Simulation summary

We ran rev-vdW-DF2//r2SCAN+rVV10 on the reaction Ru(PhEt)(Et-chd) → C16H21Ru* + H* (by C-H scission; Ru(PhEt)(Et-chd) = (1-ethyl-1,4-cyclohexadiene)(ethylbenzene)ruthenium) on clean (110) facet of W (1.13 nm² supercell) (remark: not checked against measurements) and found that its energy of the adsorbed products relative to the separated reactants is -5.32 eV.

We ran HSE06 on r2SCAN geometries on an O atom (bonded to 2 Ga and 1 Zn at 1.83 to 1.99 Å) (the higher in coupling of 2 such) in low-density a-InGaZnO₄ (ρ = 4.75 g/cm³) (quenched, defect-free, sample ID 1) (remark: such values missed their lab check; a learned potential made the glass) and found that its ¹⁷O quadrupole coupling constant (C_Q) is 5.01 MHz.

When an unsupported 0.8-nm-thick nanosheet with (0001) faces, made of molybdenum phosphide MoP (space group P6̄m2) (conduction along [11̄00] at 300 K, ordered array of 5.5 fluorine adatoms per nm² on the upper face of 5 atomic layers ending in molybdenum on both sides) is calculated with PBEsol + non-self-consistent spin-orbit coupling on rescaled r2SCAN geometries (remark: not checked against measurements; for the clean film: functionals differ widely on its moments), the G_bal/G_bal,clean along the same crystal direction is 0.714.

We ran r2SCAN+rVV10 on a single Ir adatom on TiN(111), with a full layer of F in the places of the next N (including any reaction with the surface) (remark: this method missed its lab check; it reacts with the surface, and a lower structure may well be missing; an idealized termination) and found that its energy required to remove the adatom from the surface to vacuum as a free atom is 4.81 eV.

We ran PBEsol + defect scattering theory on Ni on Si's site in Ni2Si (space group Pnma) (remark: not checked against measurements) and found that its direction-averaged residual resistivity per atomic percent in the dilute limit is 18.5 μΩ cm per at.%.

We ran PBE0-D3(BJ) on gaseous [Zn(NiPr2)2]2 and found that its shortest Zn-N bond length (center to ligand) is 1.852 Å, its maximum centre–ligand Zn–N bond distance is 2.090 Å, its IAO charge on the central Zn is 1.34 e, its QTAIM atomic charge q(Zn) at the central atom is 1.12 e and its r(M···M) between the two central atoms is 2.823 Å.

When the elementary step SiHOC(CH₃)(CHC(CH₃)(O))* → SiOC(CH₃)(CHC(CH₃)(O))* + H* over the Mo(110) slab is calculated with rev-vdW-DF2, the breaking Si-H bond distance at the TS is 1.88 Å, the ν_imag of the transition state (magnitude, slab frozen) is 493 1/cm, the net Bader charge of the adsorbate at the transition state is -1.75 e and the zero-point energy correction to the forward activation energy is -0.06 eV.

When the etch step (*N)2SiF2 + HF(g) + H2O(g) → (*N)SiF3 + *NH + H2O(g) (HF breaking the Si-N back bond, with H2O as the proton's relay; once the site has reacted with 1 HF) on amorphous Si3N4 with 4.3 F and 4.3 NH per nm² (at the Si that starts bonded to F at 1.58, F at 1.58, N at 1.72 and N at 1.74 Å, whose 1.72 Å bond breaks, 1.16 nm² cell) is calculated with r2SCAN+rVV10 (remark: one patch of a glass that a learned potential made; one site of one small amorphous model; the surface is metastable, as it has a lower form), the energy of the highest occupied state of the initial slab, referenced to vacuum is -6.28 eV and the vacuum-aligned LUMO level of the starting slab is -2.10 eV.

We ran DFT (r2SCAN) on C on Si's site next to N on Si's site in diamond cubic Si (space group Fd-3m) (charge 0, C3v symmetry, atom: the defect's C, with 3 Si as neighbours) and found that its on-site IFC along the stiffest principal axis (rest of the lattice fixed) is 19.8 eV/Å², its second-largest eigenvalue of the single-atom Hessian (all other atoms frozen) is 19.6 eV/Å² and its minimum principal value of the onsite force-constant tensor Φ_ii (all other atoms clamped) is 5.76 eV/Å².

When Si substituting for Zn in wurtzite OZn (space group P6₃mc) (charge state +2) is calculated with DFT-PBEsol, the smallest eigenvalue of the on-site force-constant matrix of Si is 35.7 eV/Å², the on-site force constant of Si along the intermediate principal axis is 36.8 eV/Å² and the on-site force constant of Si along the stiffest direction is 36.8 eV/Å².

When Sr-doped, O-deficient tetragonal Hf₀.₂₅Zr₀.₇₅O₂ (P42/nmc) with Sr on 3.12% of cation sites and compensating vacancies on 1.56% of O sites (zero external stress, random alloy modelled by one Zr₂₄Hf₇SrO₆₃ SQS) is calculated with r2SCAN+rVV10 (remark: not checked against measurements; the tetragonal cell is distorted, and is tetragonal only on average), the calculated bandgap (counting any defect levels) is 4.50 eV.

When CH₃C(C)C(CH₃)CHO(ads) → CH₃C(C)C(CH₃)CO(ads) + H(ads) on the Ru(101̄5) surface is calculated with optB88-vdW//rev-vdW-DF2 (remark: not checked against measurements), the ΔE_r (each adsorbed species calculated separately) is -0.40 eV.